Simulation summary

At the HSE06 level, orthorhombic CaGeN2 (Pca21) shows a volume of 13 Å³/atom. According to r2SCAN+rVV10, ZrTiMo2O10 (P-1) has a volume of 13 Å³/atom. At the r2SCAN level, monoclinic CaMgGaTaO6 (Pc) shows a volume of 11 Å³/atom. At the r2SCAN level, trigonal Rb6K12Tm5IrV12O48 (P-31m) shows a volume of 16 Å³/atom. At the r2SCAN level, rhombohedral Mn3VON3 (R3m) shows a volume of 12 Å³/atom. According to r2SCAN, monoclinic Ag2MgGeO4 (C2/m) has a volume of 12 Å³/atom. At the HSE06 level, orthorhombic ZnAl2GeN4 (Pmn21) shows a volume of 11 Å³/atom. According to HSEsol, K40Cu7AsO16Se8 (Fmm2) has a volume of 26 Å³/atom. According to r2SCAN, orthorhombic Li3Ga7N8 (Pmc21) has a volume of 11 Å³/atom. According to r2SCANh, V7SiO20 (P1) has a volume of 14 Å³/atom. According to r2SCAN, monoclinic Ti5NbC4 (C2/m) has a volume of 12 Å³/atom. According to r2SCAN+rVV10, rhombohedral Sn8TeS7 (R3) has a volume of 27 Å³/atom. At the r2SCAN+rVV10 level, cubic Y6Al2N (Fm-3m) shows a volume of 24 Å³/atom. According to r2SCAN, hexagonal Zr4AlC2 (P63/mmc) has a volume of 17 Å³/atom. At the r2SCAN+rVV10 level, trigonal CaBe2As2 (P-3m1) shows a volume of 17 Å³/atom. According to r2SCAN, rhombohedral Pt2B (R3m) has a volume of 13 Å³/atom.